DFT results

We ran r2SCAN meta-GGA on YCo2Sn2 [P21/m] and found that its number of 5p electrons per tin atom in filled states is 3.0 and its occupied Sn 5p band center relative to the Fermi level is -3.23 eV.